First-principles data

compound; symmetry; case; method; theoretical band gap [eV]
Ni7Fe2Si3O16; R3m; -; hybrid DFT (HSE06); 3.03
CdGa2O2; P21/c; -; r2SCAN+rVV10; 0.00
Sr2Hf7O16; R-3; -; hybrid DFT (HSE06); 6.15
CuIn2; Pnma; no spin; DFT (r2SCAN); 0.00
SrFeMoO4; Pmc21; -; r2SCAN+U; 0.84
SrCO3; P-62c; -; DFT (r2SCAN); 4.58
Te2SO7; Pmn21; -; HSE06+D3; 5.02
Ca4TiO5; R-3m; -; DFT (r2SCAN); 0.36